Calculated properties

## SiH<sub>2</sub>I<sub>2</sub> + BCl<sub>3</sub> → SiHClI<sub>2</sub> + BHCl<sub>2</sub> (gas-phase ligand exchange)
transition-state theory with Eckart tunneling on ωB97M-V//ωB97X-D3(BJ) results
remark: not checked against measurements
log10 of the high-pressure-limit rate constant (cm³ molecule⁻¹ s⁻¹) at 100 °C: -28.3
log10 of the high-pressure-limit rate constant (cm³ molecule⁻¹ s⁻¹) at 200 °C: -25.5
log10 of the high-pressure-limit rate constant (cm³ molecule⁻¹ s⁻¹) at 300 °C: -23.7
log10 of the high-pressure-limit rate constant (cm³ molecule⁻¹ s⁻¹) at 400 °C: -22.4